Computed values

TaSnS<sub>4</sub> (P2/m), sheet, 2-layer-thick film by LDA => mean density of states in a window of roughly ±0.2 eV centred on E<sub>F</sub> 0.392 states/eV per atom